antipolar orthorhombic (Pbca) Hf0.5Zr0.5O2 with Ga on 6.25% of the cation sites and compensating vacancies on 1.56% of the O sites, clamped to the polar phase's (111) plane at -2% biaxial strain, in its own lowest orientation, one quasi-random Hf15Zr15Ga2O63 cell by r2SCAN+rVV10 (remark: not checked against measurements) -> shortest edge of the pseudocubic cell 4.965 Å, middle edge of the pseudocubic cell 5.030 Å, longest edge of the pseudocubic cell 5.188 Å